| crystal | case | method | remark | result |
|---|---|---|---|---|
| hydroxylated monoclinic HfO₂(1̄11) with 2.3 terminal and 2.3 bridging OH/nm² | reaction O-H* + O-Ga(OH)2* → (O)2Ga(OH)* + H2O (condensation; following O-H* + GaMe3 → O-GaMe2* + CH4 and then O-GaMe2* + H2O → O-GaMe(OH)* + CH4 and then O-GaMe(OH)* + H2O → O-Ga(OH)2* + CH4; the grafted Ga is bonded to one O and one OH of the surface), 1.31 nm² supercell | ωB97M-V//r2SCAN+rVV10 | not checked against measurements | overall reaction energy, products separated 2.22 eV; ΔE_rxn (adsorbed products, before desorption) 1.11 eV; E_des of the gaseous product 1.12 eV |
| the reaction Ni(Cp)* → Ni* + (Cp)* on Ni/Si-terminated NiSi(010) (axes b < a < c) | - | RPBE//rev-vdW-DF2 | this method puts whole depositions too far uphill | energy of reaction with all species adsorbed separately -0.20 eV |
| reaction Al(CH₃CH(CH₂)CH₃)2(EtCp)* → Al(CH₃CH(CH₂)CH₃)(EtCp)* + CH₃CH(CH₂)CH₃* on Al/Ru-terminated RuAl(110) | - | r2SCAN+rVV10//rev-vdW-DF2 | this method puts whole depositions too far uphill; an adsorbate's ring lies on the surface, and has nearly left its metal; the slab's lower magnetic state isn't used | energy of reaction with all species adsorbed separately -0.25 eV |
| reaction Hf(MeCp)N* → HfN* + (MeCp)* on Hf/N-terminated HfN(100) | - | RPBE//rev-vdW-DF2 | this method puts whole depositions too far uphill | energy of reaction with all species adsorbed separately 0.79 eV |
| reaction HCOOH* → HCO* + OH* on Ir(111) precovered with 1.9 (MeCp) per nm² | supercell area of 1.61 nm² | r2SCAN+rVV10//rev-vdW-DF2 | not checked against measurements | energy of reaction with all species adsorbed separately -0.11 eV |
| cleavage of adsorbed SiH₂I₂ to adsorbed SiHI₂ plus adsorbed H on Ni-terminated δ-Ni₂Si(100) (b < a < c) precovered to 22.9 Ni per nm² | supercell area of 1.05 nm² | rev-vdW-DF2 | not checked against measurements; it may split as it lands; an adsorbed state may be short-lived | energy of reaction with all species adsorbed separately -1.75 eV |
| SiIOH* dissociating to OH* + SiI* on Mo/Si-terminated tetragonal MoSi₂ (110) | - | r2SCAN+rVV10//rev-vdW-DF2 | not checked against measurements | energy of reaction with all species adsorbed separately 0.17 eV |
| the reaction CCHCHCO* → CHCHC* + CO* on Pt(111) | - | r2SCAN+rVV10//rev-vdW-DF2 | not checked against measurements | energy of reaction with all species adsorbed separately -0.74 eV |
| amorphous SiOCN network in which 11% of the atoms are hydrogen (simulation cell Si₄₀O₄₀N₁₈C₁₀H₁₄) | reaction Si-O + CH3OH → Si-OCH3 + H-O of one molecule with one Si-O bond, attack at the Si of one SiO2C2 unit, 1.64 Å bond taken as typical, leaving O shared by 2 Si with a bridging angle of 120° | r2SCAN on r2SCAN+rVV10 geometries | the same calculation in r2SCAN+rVV10 missed its lab check on reaction energies; the glass is a bond-switching model; other bonds change too; the attacked bond doesn't fully break | net reaction energy E_rxn (reference: molecule in vacuum and empty glass matrix, negative values favorable) 1.89 eV |
| hydroxylated α-Al₂O₃(0001) surface (15.3 bridging OH nm⁻²) | reaction O-H* + (O)2Al(OiPr)* → (O)3Al* + iPrOH (later ligand exchange; following O-H* + AlMe2(OiPr) → O-AlMe(OiPr)* + CH4 and then O-H* + O-AlMe(OiPr)* → (O)2Al(OiPr)* + CH4; the grafted Al is bonded to two O and one OH of the surface), 1.37 nm² supercell | rev-vdW-DF2//r2SCAN+rVV10 | not checked against measurements | overall reaction energy, products separated 1.77 eV; ΔE_rxn (adsorbed products, before desorption) 0.40 eV; E_des of the gaseous product 1.37 eV |
| hydroxylated β-Ga₂O₃(010) with 5.8 terminal and 5.8 bridging OH/nm² | reaction O-H* + Ta(NMe2)5 → O-Ta(NMe2)4* + HNMe2 (first ligand exchange), 1.37 nm² supercell | HSE06-D3(BJ)//r2SCAN+rVV10 | not checked against measurements; other bonds change too | reaction energy from separated reactants to separated products -0.82 eV; E(adsorbed products) − E(separated reactants), before desorption -1.27 eV; E_des of the gaseous product 0.45 eV |
| reaction Ir(C2H4)2(Cp)* → Ir(C2H4)(Cp)* + C2H4* on Si-terminated IrSi(011) (axes b < a < c) | - | optB88-vdW//rev-vdW-DF2 | this method puts whole depositions too far uphill | energy of reaction with all species adsorbed separately -0.98 eV |
| reaction Al(N(CH3)2)* + H* → Al* + HN(CH3)2* on Al/Cu-terminated θ-CuAl2(101) | - | RPBE//rev-vdW-DF2 | this method puts whole depositions too far uphill | energy of reaction with all species adsorbed separately 0.06 eV |
| 2×2 Al-adatom reconstruction of clean AlN(0001) | reaction AsH3(g) → AsH2* + H* (dissociative adsorption; AsH2 goes to the Al rest atom and H to the Al adatom) at an adatom and the nearest rest atom (bare Al and bare Al), cell area 1.00 nm² | r2SCAN+rVV10 | not checked against measurements; one fragment hasn't reached its own site; other bonds change too | E(product) − E(separated reactants) -2.17 eV |
| reaction ZrCpCl3* + Si* → ZrCpCl2* + SiCl* on Si-terminated ZrSi2(021) (axes c < a < b) | - | rev-vdW-DF2 | this method puts whole depositions too far uphill | energy of reaction with all species adsorbed separately -0.65 eV |
| fivefold site on the (011̄2) surface of GaF₃ | ligand transfer F* + BCl3 → Cl* + BFCl2, which hands Cl to a top Ga atom (originally bonded to 5 F; already with 1 Cl in place of as many F), 2.01 nm² supercell | RPBE//r2SCAN+rVV10 | not checked against measurements; other bonds change too | energy of the adsorbed products relative to the separated reactants, before desorption 0.05 eV |
| N₂H₄* → NH₂NH* + H* on Ru(0001) with 1.9 nm⁻² of preadsorbed 1,3-cyclohexadiene | 1.59 nm² cell, chd: 1,3-cyclohexadiene | r2SCAN+rVV10//rev-vdW-DF2 | not checked against measurements | energy of reaction with all species adsorbed separately -1.05 eV |
| the reaction Al(acac)I2* → AlI2* + acac* on Al/Cu-terminated η2-CuAl(001) (axes b < c < a) | acac: acetylacetonate | r2SCAN+rVV10//rev-vdW-DF2 | this method puts whole depositions too far uphill | energy of reaction with all species adsorbed separately 0.59 eV |
| β-Si₃N₄(0001) with respective NH₂ and NH surface densities of 6.0 and 6.0 nm⁻² | reaction N-H* + N-Ga(NH2)2* → (N)2Ga(NH2)* + NH3 (condensation; following N-H* + GaMe3 → N-GaMe2* + CH4 and then N-GaMe2* + NH3 → N-GaMe(NH2)* + CH4 and then N-GaMe(NH2)* + NH3 → N-Ga(NH2)2* + CH4; the grafted Ga is bonded to one N and one NH2 of the surface), cell area 1.50 nm² | rev-vdW-DF2//r2SCAN+rVV10 | not checked against measurements | energy of the separated products relative to the initial state 0.88 eV; reaction energy to separated products at the most favourable site found 0.36 eV; reaction energy with the products still adsorbed 0.11 eV; desorption energy E_des of the gaseous product 0.77 eV |
| the reaction AlF* + H* → Al* + HF* on Al-terminated D023-ZrAl3(110) | - | r2SCAN+rVV10//rev-vdW-DF2 | this method puts whole depositions too far uphill | energy of reaction with all species adsorbed separately 1.76 eV |
| amorphous phase of Y₂Si₂O₇ | reaction Si-O + NH3 → Si-NH2 + H-O of one molecule with one Si-O bond, one 1.65 Å bond screened for low product energy, nearest neighbours 4 O for the attacked Si and 1 Si plus 2 Y for the leaving O, whose remaining bonds lie 92° and 122° from this one | r2SCAN on r2SCAN+rVV10 geometries | the same calculation in r2SCAN+rVV10 missed its lab check on reaction energies; a learned potential made the glass; other bonds change too; the search is unsure in glasses with a metal | net reaction energy E_rxn (reference: molecule in vacuum and empty glass matrix, negative values favorable) 0.30 eV |
| bare Si₀.₅Ge₀.₅(100) in the p(2×2) buckled-dimer reconstruction | etch step F2(g) → F (on 1 Ge) + F (on 1 Si) (F2 breaking its F-F bond), cell area 1.22 nm² | HSE06-D3(BJ)//r2SCAN+rVV10 | not checked against measurements; one random arrangement of the alloy | energy change on forming the product from the separated reactants -8.11 eV |
| hydroxylated c-In₂O₃(111) (bixbyite) with 3.4 bridging OH per nm² | etch step HBr(g) → Br (held as an anion, near the surface but with no covalent bond to it) + H (on 1 O) (HBr splitting its H-Br bond, starting over In and O), cell area 1.78 nm² | RPBE//r2SCAN+rVV10 | not checked against measurements | energy change on forming the product from the separated reactants -1.21 eV; reaction energy of the same dissociation, from separated reactants to the lowest product found (bonding may differ from the equation) -1.28 eV |
| otherwise bare GaN(101̄0) surface under −1.5% biaxial strain | reaction H* + H* → H2(g) (recombinative desorption) at two bonded surface atoms (Ga-H and N-H), 1.28 nm² supercell | r2SCAN+rVV10 | not checked against measurements | overall reaction energy, products separated 1.98 eV; ΔE_rxn (adsorbed products, before desorption) 1.80 eV; E_des of the gaseous product 0.18 eV |